Calculated properties

With r²SCAN, we obtain for TiV3O (P4mm) a volume of 12.0 Å³/atom.